DFT results

zinc-blende Si0.5Ge0.5, interstitial oxygen atom (O_i), an ordered alloy, charge 0, atom: Si with 1 O at 1.61 Å and 3 Ge at 2.37 to 2.38 Å, 1.6 Å from the defect / PBEsol ΔSCF on r2SCAN geometries (remark: such values missed their lab check; one k-point can split like atoms by about 0.3 eV; the frozen core may make Si's shifts 10 to 20% too large) / Si 2p binding energy shift with respect to the pristine bulk 0.30 eV
dissociation of adsorbed CHOH into COH* and H* on Al-terminated Al3Ti(110) / RPBE//rev-vdW-DF2 (remark: not checked against measurements) / reaction energy relative to isolated adsorbed species, without coadsorbate interactions 0.19 eV